formula	symmetry	theory	result
cesium copper fluoride (CsCuF4)	P4/mmm, no. 123	DFT (PBEsol)	density of states within about 0.2 eV of the Fermi level 0.247 states/eV per atom
La-Rh-In-Pb compound La2RhIn4Pb2	I4/mmm, no. 139	r2SCAN+rVV10	density of states within about 0.2 eV of the Fermi level 0.390 states/eV per atom
yttrium cobalt aluminum sulfide (Y3CoAlS7)	P63, no. 173	HLE16	largest spin moment on one atom 2.221 μB
copper palladium tin antimonide (Cu6Pd2Sn3Sb)	Pmm2, no. 25	DFT (PBEsol)	volume 17 Å³ per atom